Calculated properties

Compound	Space group	System	Functional	Result
BaZr6Pb	Cmcm	-	DFT-PBEsol	magnetic moment per atom 0.00 Bohr magnetons per atom
rhombohedral RaB<sub>2</sub>O<sub>4</sub>	R-3	(01-15) slab	r2SCAN+rVV10	surface energy 0.46 J m⁻²
trigonal KNa<sub>2</sub>Zr<sub>5</sub>Ni<sub>4</sub>Cu<sub>2</sub>Sn<sub>6</sub>	P3m1	-	DFT-r2SCAN	V/N 23.5 Å^3/atom
V2MoO8	Pmn21	-	r2SCAN+U	magnetic moment per atom 0.00 Bohr magnetons per atom